Calculated properties

crystal	symmetry	system	method	least direct gap by G0W0 from r2SCAN [eV]	excess of the least direct gap over the band gap by G0W0 from r2SCAN [eV]	measured
Rb3LaF6	P21/c	-	G₀W₀@r²SCAN	10.02	0.00	-
ZnBe3O4	Pmn21, No. 31	-	G₀W₀@r²SCAN	7.60	0.00	-
Cd3PCl3	Pm-3m	-	G₀W₀@r²SCAN	2.03	1.08	-
LaPS	Pnma, No. 62	start: r²SCAN	G₀W₀@r²SCAN	1.37	0.47	-
Li2ZrS3	C2/c, No. 15	start: r²SCAN	G₀W₀@r²SCAN	2.44	0.05	-
dilithium tetrafluoroberyllate	P-3m1, No. 164	start: r²SCAN	G₀W₀@r²SCAN	14.02	0.00	-
sodium fluoborate	P6222, No. 180	-	G₀W₀@r²SCAN	13.73	0.00	-
LaH3	Fm-3m	-	G₀W₀@r²SCAN	0.87	0.17	optical gap = 1.87 eV
lutetium oxide chloride	R-3m, No. 166	start: r²SCAN	G₀W₀@r²SCAN	7.21	0.18	-
MgS	F-43m	-	G₀W₀@r²SCAN	5.59	0.00	-
TlBiPo2	P63/mmc	start: r²SCAN	G₀W₀@r²SCAN	0.51	0.02	-
Ti3Pt4Sb4	I-42m, No. 121	start: r²SCAN	G₀W₀@r²SCAN	1.26	0.14	-